DFT results

1. Sr2TeS (space group P4/mmm): rev-vdW-DF2 ΔH$_{mix}$ relative to SrTe (Fm-3m) and SrS (Fm-3m) 105.9 meV per atom